Calculated properties

Task: estimate the optB88-vdW result for 3R-niobium diselenide.
Answer: lowest Γ-point phonon frequency excluding acoustic modes (imaginary reported as negative) 124.4 cm^-1